First-principles data

Calculations on FrRuCl6 (R-3) with DFT-PBEsol (remark: not the ground state) yield a volume of 28.1 Å³/atom.
With DFT-r2SCAN, we obtain for TaMoRuPt (Pmmm, No. 47) a density of states within about 0.2 eV of the Fermi level of 0.696 states/eV per atom and a mean Fermi velocity of 5.891 10⁵ m/s.
Calculations on Mo3AlGa2Sb3 (Fmm2, No. 42) (biaxial ε∥ = -0.8%, (100) plane) with DFT-PBEsol yield a lowest optical phonon at the zone centre (negative if imaginary) of 106.0 cm⁻¹.
Calculations on RbPdH3 (P6_3/mmc, No. 194) with DFT-PBEsol yield an energy of formation of -0.25 eV/atom.
Calculations on Ba2AgAuO4 (C2/m, No. 12) with r2SCAN+D4 yield a mean electron mass of 0.71 m_e.
Calculations on Rh3PtGa2 (P-3m1, No. 164) (in the unit cell of Rh3NiGa2) with DFT-r2SCAN (remark: without LO-TO splitting) yield a top optical phonon of 272 cm-1.
With DFT-PBEsol, we obtain for Ba2Mg3Zn (R-3m) an energy of formation of -0.08 eV/atom.
Calculations on SrCu2Te2 (I4/mmm, No. 139) (under uniaxial strain of -2.4% in the [100] direction) with rev-vdW-DF2 yield an energy relative to the unstrained cell of 4.119 meV/atom and a uniaxial stress, positive in tension of -2.213 GPa.
With MS-B86bl, we obtain for TiTaW4 (Cmmm, No. 65) an energy of formation of -0.09 eV/atom.
Calculations on BaTaO3 (P4/mmm) with DFT-PBEsol yield a volume of 13.5 Å³/atom.
With DFT-r2SCAN, we obtain for MgCd2SeTe2 (Cm, No. 8) (4 GPa) (remark: without LO-TO splitting) a top optical phonon of 319 cm-1.
With DFT-HSE06, we obtain for ScCo3B2 (P6/mmm, No. 191) (under uniaxial strain of +3% in the [11-20] direction) a density of states within about 0.2 eV of the Fermi level of 0.220 states/eV per atom, an energy relative to the unstrained cell of 8.932 meV/atom and a uniaxial stress, positive in tension of 9.944 GPa.
Calculations on Hf5Pt3 (P-4m2, No. 115) (ε = +3% along [001], all other strain components zero) with optPBE-vdW yield a density of states within about 0.2 eV of the Fermi level of 0.766 states/eV per atom, an energy relative to the unstrained cell of 15.68 meV/atom and a uniaxial stress, positive in tension of 8.321 GPa.
Calculations on MgTaCo2 (P4/mmm, No. 123) with r2SCAN+rVV10 yield a volume of 14.2 Å³/atom.
Calculations on TiNi2Si (P6_3/mmc, No. 194) with SCAN yield a volume of 12.2 Å³/atom.
Calculations on Ba2ZrTaO6 (P4/mmm, No. 123) with MACE-MPA-0 (machine-learned potential) yield a bulk modulus of 149 GPa.